Calculated properties

According to LAK on r²SCAN geometries, an In atom (bonded to 5 O; 3.71 Å from the defect) at interstitial H (charge -1; as a hydroxyl; nearest metals Ga at 2.4 Å, In at 2.7 Å, In at 2.8 Å, Ga at 3.0 Å and Ga at 3.1 Å) in a-InGaO (In:Ga = 1:1) (remark: such values missed their lab check, which had only other elements; a learned potential made the glass; it may ionize in a larger cell; metals trap two of the electrons, and in HSE06 such forms are almost never as stable as charge +1) has a QCC C_Q for In-115 of 253 MHz.
At the HSE06 on r²SCAN geometries level, an In atom (with a share of the trapped electrons; neighbours O at 2.09, 2.11 and 2.25 Å; nearest metal In at 2.89 Å; 1.64 Å from the defect) at an O vacancy (charge 0; the missing O was bonded to 3 In; nearest metals In at 1.6 Å, In at 1.9 Å, In at 2.3 Å, In at 3.3 Å and In at 3.5 Å) in a-InGaO (In:Ga = 2:1) (remark: such values missed their lab check, which had only other elements; a learned potential made the glass; the sign means little, as η is near 1) shows a QCC C_Q for In-115 of -193 MHz and a quadrupolar asymmetry of 0.88.